Computed values

1. BrSbSe (F-43m): r2SCAN+rVV10 hole effective mass in the heaviest direction 3.256 m_0, VB1–VB2 splitting at the VBM 0.24 eV, limited density-of-states mass m_de for electrons 0.99 m_0
2. Ga2GeS5 (Imm2), temperature: 300: r2SCAN largest principal value of the r2SCAN BTE lattice thermal conductivity tensor at 300 K 23.81 W m⁻¹ K⁻¹, κ_lat along the lowest-conductivity axis (T = 300 K, r²SCAN) 4.79 W m⁻¹ K⁻¹, lattice thermal conductivity anisotropy κ_max/κ_min at 300 K (r2SCAN) 5.0, direction-averaged phonon thermal conductivity of the isotopically pure crystal at 300 K from the Boltzmann transport equation with r2SCAN 11.95 W m⁻¹ K⁻¹, mode-averaged phonon linewidth normalized by frequency at 300 K with the r2SCAN meta-GGA 0.9 %, fractional contribution of intermode tunnelling to κ_ph at T = 300 K from the phonon Boltzmann equation in r2SCAN 1 %
3. Ba2H6Ru (Fm-3m): r2SCAN electronic part of the relative permittivity at the r²SCAN level 4.19
4. PbC4O4 (P4/mmm): r2SCAN mass density 4.17 g/cm3, energy above the convex hull of competing phases 415 meV/atom, cohesive energy 5.60 eV/atom
5. Hg2LuNaO4 (P2/m): r2SCAN volume 15.7 Å³/atom
6. BaCl3Li (Ama2): r2SCAN mass density 3.25 g/cm3, cohesive energy 4.07 eV/atom
7. Ca2MgTl3 (P4/mmm), wavelength: 250, thickness: 10: PBE minimum plasma energy over polarizations 5.85 eV, power reflection coefficient at 250 nm 63 %, negative of the ratio of the real to the imaginary part of the permittivity at 250 nm 1.50, CIELAB L* 81, CIE a* 3, yellowness (b*) -6
8. F4GeSn (P2/c): optB86b-vdW volume 16.8 Å³/atom
9. Cs2PbB2O5 (C2): r2SCAN static relative permittivity 10.5
10. HfNCl (R-3m): a calculation of effective masses (r2SCAN on HSE06+D3's structure, without spin-orbit coupling) hole effective mass in the heaviest direction 1.31 m_0, VB1–VB2 splitting at the VBM 1.63 eV, minimum energy separation to the next conduction band for states near the CBM 1.23 eV, minimum splitting between the top two valence bands near the VBM 1.48 eV
11. o-BH4Li: rev-vdW-DF2 calculated electronic band gap 6.80 eV
12. BF4Li (I-4): r2SCAN+rVV10 (remark: without LO-TO splitting) highest Γ-point phonon frequency 1048 cm^-1